Calculated properties

Within PBEsol, Zr-site Hf (6-fold site) in Zr10FeSb5 (C2) (1 out of 20) is found to have a unit-cell parameter a of 12.32 Å, a unit-cell parameter b of 11.05 Å, a cell length c of 5.463 Å, a ⟨d_NN⟩ (dopant site, 6-fold coordination) of 2.845 Å and a per-atom volume change ΔV/V_0 of -0.141 %.

Ge5Si7 (Pmm2) was studied in r²SCAN, where its unit-cell parameter a equals 3.909 Å, its unit-cell parameter b equals 3.914 Å and its cell length c equals 16.57 Å.

Within PBEsol, Au substituting for Co in Fe4CoAl5 (P4/mmm) (1 in 4) is found to have a unit-cell parameter a of 2.862 Å, a cell length c of 14.23 Å, a ⟨d_NN⟩ (dopant site, 8-fold coordination) of 2.598 Å and a per-atom volume change ΔV/V_0 of 1.738 %.

Cu-site Ag in chalcopyrite CuBSe2 (1 out of 10) was studied in r²SCAN, where its unit-cell parameter a equals 5.328 Å, its cell length c equals 9.653 Å, its ⟨d_NN⟩ (dopant site, 4-fold coordination) equals 2.536 Å and its per-atom volume change ΔV/V_0 equals 1.385 %.